hybrid DFT (HSE06) predicts that ordered Cs0.5Na0.5TcO4 in R-3m, rhombohedral has a calculated E_g of 4.96 eV.
r2SCAN+U+rVV10 predicts that Cl12MnSn5 in C2/m, monoclinic has an average Bader charge of Mn of 1.46 e, an average Bader charge of Sn of 1.34 e and an average Bader charge of Cl of -0.68 e.
DFT (r2SCAN) gives B4Cr3Ta2 in P21/c, monoclinic a plasma energy of 3.15 eV, an rms electron group velocity at E_F of 2.83 ×10⁵ m/s, an interconnect figure of merit ρλ of 14.9 ×10⁻¹⁶ Ω m², a lowest free-carrier plasma energy of 2.91 eV, a largest principal value of ω_p of 3.41 eV and a resistivity scaling figure of merit ρλ for the best axis of 13.0 ×10⁻¹⁶ Ω m².
DFT (r2SCAN) predicts that BaO12Rh2Se4 in P2/c, monoclinic has an average Bader charge of Ba of 1.71 e, an average Bader charge of Rh of 1.46 e, an average Bader charge of Se of 2.04 e and an average Bader charge of O of -1.07 e.
r2SCAN shifted to the HSE06 gap predicts that InO6PuSr in P-31c, trigonal has a n(E ⊥ c) at 589 nm of 2.26 and a real part of the refractive index for E ∥ c at 589 nm of 2.11.
DFT (r2SCAN) gives Al16La2Pt9 in Immm, orthorhombic a CIELAB lightness of 76, a CIELAB a* of 2, a color parameter b* of 6 and a metric chroma C*_ab of 6.
DFT (r2SCAN) gives AlLa6Pd2 in Immm, orthorhombic a plasma energy of 2.12 eV, an rms electron group velocity at E_F of 2.44 ×10⁵ m/s, an interconnect figure of merit ρλ of 28.7 ×10⁻¹⁶ Ω m², a lowest free-carrier plasma energy of 1.98 eV, a largest principal value of ω_p of 2.22 eV and a resistivity scaling figure of merit ρλ for the best axis of 26.8 ×10⁻¹⁶ Ω m².
DFT (r2SCAN) predicts that AlAu3Y in P21/m, monoclinic has a hyperbolic spectral bandwidth Δ(ħω) of 0.00 eV and an average interband dielectric loss factor ε″ over the 800–2500 nm band of 45.